DFT results

According to SCAN, rhombohedral Hf$_4$VC$_5$ (R-3m, no. 166) (remark: doubtful: it includes the strain energy of another functional's geometry) has a formation energy of -0.95 eV/atom.
In experiments on InTe (I4/mcm), the formation enthalpy is -17.2 kcal/mol (298 K). At the PBE+D3(BJ) level, hexagonal InTe (P6$_3$/mmc, no. 194) shows a formation energy of -0.26 eV/atom.
At the PBEsol level, orthorhombic ordered PbZr$_{0.5}$Ti$_{0.5}$O$_3$ (Pmm2, no. 25) shows a formation energy of -2.48 eV/atom.
Measurements on NaH2N (Fddd) find a formation enthalpy of -28.4 kcal/mol (298 K). According to r2SCAN, tetragonal NaH$_2$N (I-4, no. 82) (remark: doubtful: it includes the strain energy of another functional's geometry) has a formation energy of -0.44 eV/atom.
At the PBE level, CuPt-type In$_{0.5}$Ga$_{0.5}$As shows a formation energy of -0.27 eV/atom.
According to r2SCAN+D3(BJ), rhombohedral BiSbTe$_3$ (R3m, no. 160) (remark: doubtful: it includes the strain energy of another functional's geometry) has a formation energy of 0.03 eV/atom.
At the PBE level, trigonal Mn$_2$OTe (P3m1, no. 156) (remark: doubtful) shows a formation energy of -0.56 eV/atom.
At the LDA level, orthorhombic In$_2$GaSb$_3$ (Imm2, no. 44) (remark: doubtful: it includes the strain energy of another functional's geometry) shows a formation energy of -0.10 eV/atom.